Calculated properties

Zr2Sn3S5Se5 (space group P3m1), Br_S (site 3 of 5), 1/15 substitution by HSE06+D3(BJ) => calculated gap between filled and empty levels 0.000 eV
BaSrAgB2S6 (space group Cm) by r2SCAN => calculated band gap 0.0 eV
MgLaAg2 (space group P6_3/mmc), (10-10) surface plane, 8.3 Å thick layer by WC => work function 2.8 eV
Al2O3 (space group C2/c), (010) surface plane, 11.5 Å thick layer by PBEsol => surface energy 1.7 J/m2; vs expt.: Al2O3 (phase not stated): mean surface energy = 0.905 J/m² (face)
Mg3Cd2ZnS6 (space group P3m1) by DD-r2SCANH => calculated widest gap near the Fermi level 3.616 eV, calculated gap between filled and empty levels 3.616 eV
B2 IrAl (space group Pm-3m), Sc_Ir, 1/16 substitution by PET-OMat-S (machine-learned potential) => substitution energy 1.9 eV
CaNbIr2Al (space group I-4m2) by OFR2 => density of states within about 0.2 eV of the Fermi level 0.815 states/eV per atom
MgSc4AgZn2 (space group R-3m), (11-20) surface plane, 9.6 Å thick layer by LDA => work function 3.2 eV
Ti2NbAl3 (space group Cmmm), In substituting for Al (next to 4 Al, 2 Nb and 6 Ti), 1 in 18 by GAM => substitution energy 0.9 eV
D022 VAl3, W_Al (site 2 of 2), dopant: W, 16.7% by PBEsol => density of states within about 0.4 eV of the Fermi level 0.677 states/eV per atom
ScHfN2 (space group P6_3/mmc), O_N, 1/16 substitution by r2SCAN => lattice constant a 3.175 Å, lattice constant c 10.60 Å, mean distance from the doped site to its 6 nearest neighbours 2.307 Å, change in volume per atom 0.028 %
NbSn (space group Cmcm), (010) surface, 10.2 Å film by r2SCAN => surface energy 1.2 J/m2
LaAg2Si2 (space group I4/mmm), (100) surface, 8.5 Å film by HSE06 (remark: doubtful: it includes the strain energy of another functional's geometry) => surface energy 1.4 J/m2
LaSb2 (space group P4/nmm), (100) surface plane, 13.6 Å thick layer by HSE06 => density of states within about 0.2 eV of the Fermi level 0.344 states/eV per atom
ordered Ta0.5Nb0.5P (space group C2), neutral Va_P (site 3 of 4), simulation box of 36 atoms by BLYP => calculated gap between filled and empty levels 0.000 eV
Zr2MoCu (space group Fm-3m), W_Mo, 1/8 substitution by HSE06 => density of states within about 0.4 eV of the Fermi level 0.574 states/eV per atom
Sc4AlN5 (space group I4/m), neutral N vacancy (next to 1 Al and 5 Sc), 30-atom cell by WC (remark: doubtful) => net spin moment of the cell 0.010 μB, largest spin moment on one atom 0.001 μB
PtAgCu2 (space group P4/mmm), (110) surface, 7.9 Å film by LDA (remark: doubtful: it includes the strain energy of another functional's geometry) => surface energy 1.9 J/m2
BaTlAs (space group P3m1) by r2SCAN => volume 34 Å³/atom
C54 TiGe2, (110) surface plane, 8.6 Å thick layer by r2SCAN => surface energy 1.7 J/m2
InCuFe2Se4 (space group I-42m) by r2SCAN => largest spin moment on one atom 3.336 μB
ScCoIn5 (space group P4/mmm), Ni_Co, 1/4 substitution by r2SCAN => substitution energy -0.5 eV
GaAlBAs3 (space group Imm2), neutral Ga vacancy, 54-atom cell, from the pure elements by HSE06 (remark: doubtful: it includes the strain energy of another functional's geometry) => formation energy 3.0 eV
BiGaSnTe (space group R3m), nanosheet, layer count 2 by r2SCAN (remark: doubtful: the gap is so narrow that the bands may be crossed or inverted) => calculated smallest direct gap 0.116 eV